Relaxed structures from a DFT study of an O vacancy near the interface of SiO2 on the polar faces of GaN

They can include metastable forms and reference structures, such as a clean host or a free molecule. Learned potentials proposed many of the starting structures, and made any amorphous part.

A reaction's end (Ga79H8N75O72Si33), relaxed in HSE06:
267
Lattice="11.4786 0 0 -0.4415 11.4701 0 0.483 -0.349 25.1699" pbc="T T T"
N 2.256 8.835 0.417
N 8.39 7.216 0.52
N 4.541 11.1 0.627
N 9.318 4.177 0.705
N 3.164 5.712 0.724
N 0.056 6.467 0.713
N 5.351 7.991 0.705
N 1.839 0.439 0.819
N 0.95 3.451 0.85
N 6.193 4.865 0.753
N 10.658 9.554 0.814
N 7.662 10.328 0.834
N 10.254 1.176 0.905
N 7.141 1.91 0.91
N 4.053 2.707 0.98
Ga 4.011 9.331 1.223
Ga 7.953 5.428 1.27
Ga 1.82 7.049 1.252
Ga 10.197 7.728 1.25
Ga 7.131 8.537 1.347
Ga 0.979 10.07 1.299
Ga 6.71 0.099 1.398
Ga 3.659 0.869 1.36
Ga 8.919 2.422 1.438
Ga 2.7 3.977 1.444
Ga 11.063 4.726 1.361
Ga 4.936 6.18 1.379
Ga 0.51 1.681 1.486
Ga 5.823 3.17 1.534
Ga 9.395 10.874 1.485
N 1.83 7.029 3.239
N 10.18 7.762 3.236
N 4.024 9.301 3.219
N 3.61 0.875 3.332
N 11.078 4.707 3.319
N 7.991 5.483 3.261
N 4.92 6.237 3.314
N 7.121 8.523 3.289
N 0.954 10.056 3.265
N 6.691 0.106 3.353
N 0.517 1.659 3.408
N 8.886 2.423 3.389
N 5.805 3.176 3.446
N 2.699 3.96 3.373
N 9.346 10.829 3.408
Ga 3.149 5.754 3.944
Ga 0.049 6.508 3.892
Ga 8.44 7.246 3.94
Ga 5.343 8.029 3.922
Ga 2.277 8.798 3.917
Ga 10.671 9.526 3.933
Ga 1.843 0.362 3.961
Ga 10.22 1.153 4.015
Ga 7.128 1.888 4.019
Ga 4.019 2.665 4.003
Ga 0.931 3.455 3.994
Ga 9.305 4.223 3.966
Ga 6.247 4.983 3.988
Ga 7.57 10.3 3.983
Ga 4.478 11.064 3.952
N 1.82 0.367 5.915
N 4.012 2.676 5.949
N 0.925 3.442 5.925
N 9.293 4.219 5.919
N 6.228 4.989 5.935
N 3.161 5.74 5.888
N 0.044 6.506 5.863
N 8.43 7.257 5.903
N 5.35 8.024 5.887
N 2.272 8.805 5.876
N 10.664 9.537 5.885
N 7.56 10.301 5.939
N 4.474 11.075 5.909
N 10.209 1.139 5.96
N 7.107 1.902 5.956
Ga 3.584 0.877 6.546
Ga 11.072 4.715 6.517
Ga 1.828 7.007 6.479
Ga 10.192 7.776 6.534
Ga 4.041 9.293 6.543
Ga 0.931 10.06 6.543
Ga 9.342 10.802 6.547
Ga 6.676 0.115 6.567
Ga 0.507 1.653 6.563
Ga 8.876 2.424 6.557
Ga 5.787 3.203 6.564
Ga 2.683 3.973 6.551
Ga 7.977 5.489 6.594
Ga 4.908 6.256 6.589
Ga 7.103 8.518 6.575
N 1.843 6.997 8.397
N 6.676 0.127 8.521
N 3.576 0.884 8.496
N 0.502 1.648 8.518
N 8.866 2.413 8.493
N 5.774 3.22 8.513
N 2.656 3.981 8.491
N 11.062 4.699 8.453
N 10.175 7.786 8.499
N 7.093 8.517 8.541
N 4.046 9.297 8.496
N 0.916 10.066 8.509
N 9.352 10.783 8.503
N 7.951 5.486 8.556
N 4.907 6.261 8.561
Ga 0.075 6.5 8.983
Ga 2.258 8.763 9.046
Ga 10.192 1.12 9.091
Ga 7.091 1.939 9.136
Ga 3.987 2.709 9.074
Ga 9.298 4.205 9.117
Ga 7.575 10.306 9.124
Ga 4.46 11.084 9.119
Ga 1.821 0.375 9.155
Ga 0.904 3.446 9.156
Ga 3.131 5.746 9.181
Ga 8.422 7.257 9.204
Ga 5.336 8.033 9.249
Ga 10.665 9.528 9.205
Ga 6.188 4.974 9.269
N 0.12 6.502 10.848
N 2.252 8.743 10.93
N 10.172 1.08 11.002
N 3.934 2.737 10.976
N 9.284 4.197 11.042
N 7.604 10.318 11.047
N 7.068 1.961 11.083
N 0.843 3.433 11.14
N 3.136 5.742 11.119
N 4.446 11.112 11.1
N 1.857 0.383 11.156
N 8.422 7.249 11.19
N 6.142 4.955 11.296
N 5.318 8.087 11.273
N 10.711 9.487 11.365
Ga 6.695 0.148 11.613
Ga 3.636 0.991 11.6
Ga 11.034 4.809 11.577
Ga 0.431 1.612 11.707
Ga 8.872 2.409 11.653
Ga 1.792 7.004 11.722
Ga 10.266 7.566 11.686
Ga 3.887 9.359 11.692
Ga 9.334 10.818 11.741
Ga 5.657 3.108 11.8
Ga 2.636 3.974 11.8
Ga 7.96 5.421 11.811
Ga 7.137 8.59 11.843
Ga 1.104 10.033 11.766
Ga 4.82 6.283 11.968
O 10.634 5.972 13.065
H 1.591 7.147 13.245
O 2.525 9.892 13.192
O 4.896 2.204 13.322
H 2.596 3.871 13.333
O 6.805 0.036 13.385
O 11.581 0.992 13.398
O 9.193 2.274 13.425
O 8.21 5.279 13.599
O 7.446 9.038 13.6
O 4.703 6.536 13.789
O 8.934 11.167 13.907
Si 10.156 1.207 14.127
Si 7.35 10.538 14.176
Si 9.629 5.556 14.284
Si 2.809 9.638 14.802
Si 5.005 2.516 14.923
O 6.128 3.705 15.001
O 4.197 10.409 15.016
O 10.177 4.321 15.149
O 3.025 8.085 15.147
Si 3.895 6.704 15.173
O 2.812 5.492 15.305
O 9.67 6.865 15.25
O 10.448 1.717 15.633
O 3.587 2.997 15.559
O 1.596 10.259 15.671
O 6.75 10.646 15.68
O 5.498 1.261 15.821
O 1.003 3.448 15.81
Si 2.48 4.084 16.038
Si 5.228 11.136 16.021
Si 10.901 3.223 16.084
O 7.478 5.865 16.109
Si 6.871 4.345 16.28
O 4.841 6.796 16.534
Si 8.649 6.963 16.485
O 10.601 10.099 16.599
O 8.399 8.553 16.731
O 7.956 3.299 16.851
Si 0.705 9.958 17.004
O 5.722 4.511 17.41
H 0.985 8.586 17.422
Si 9.28 9.709 17.466
O 4.815 10.655 17.508
O 10.398 3.355 17.635
O 2.466 4.449 17.595
O 8.371 10.999 17.8
Si 5.385 6.027 17.878
O 9.249 6.441 17.894
Si 8.866 3.202 18.197
O 1.105 10.975 18.216
H 0.565 6.87 18.541
O 6.731 6.537 18.686
O 9.855 9.218 18.908
O 8.623 1.82 18.995
Si 3.066 4.764 19.042
O 4.195 5.928 18.956
Si 8.239 6.012 19.094
Si 4.803 10.975 19.098
Si 8.28 0.248 19.16
O 8.402 4.4 19.201
O 4.315 0.795 19.339
O 6.735 -0.022 19.448
O 3.703 3.387 19.521
Si 1.502 -0.091 19.795
Si 1.131 6.749 19.884
O 4.283 9.66 19.931
O 1.949 1.448 20.031
O 1.913 5.333 20.018
Si 3.504 1.933 20.139
O 2.178 7.965 20.115
Si 9.861 10.05 20.312
O 8.56 10.992 20.418
O 11.06 11.115 20.36
O 8.719 6.707 20.462
O 2.007 10.484 20.736
Si 2.971 9.199 20.806
O 11.378 6.717 20.954
Si 9.926 7.266 21.384
O 9.938 8.884 21.416
O 4.069 2.156 21.623
O 5.293 -0.02 22.388
O 3.188 8.778 22.365
Si 4.834 1.444 22.828
O 9.63 6.729 22.897
O 5.645 8.93 23.445
O 4.873 4.426 23.524
O 1.077 7.637 23.533
O 6.042 2.199 23.602
O 9.733 2.211 23.626
O 8.314 4.388 23.635
O 11.018 4.558 23.554
O 2.281 5.02 23.569
O 1.071 1.141 23.721
O 6.927 6.552 23.671
Si 2.278 8.664 23.726
O 7.737 -0.262 23.818
O 4.232 6.867 23.812
O 8.271 8.639 23.75
O 1.726 10.199 23.777
O 9.863 10.634 23.833
Ga 5.56 10.666 23.829
O 3.646 1.09 23.938
Ga 0.714 5.876 23.916
Ga 6.563 3.972 23.977
Si 8.468 7.061 23.958
Ga 10.808 0.875 24.101
Si 9.74 3.749 24.051
Si 3.73 5.343 24.101
Si 5.679 7.527 24.11
Si 2.293 0.269 24.23
Si 8.395 10.153 24.236
H 1.447 3.058 24.998
H 11.077 9.321 24.969
H 7.586 1.528 25.055
H 4.602 2.377 25.135
